Simulation summary

We ran GW (G₀W₀@HSE06) on GaOPS$_3$ in P1, #1 (uniaxial strain ∥ [001]: -2.4%) and found that its calculated minimum direct band gap is 5.244 eV.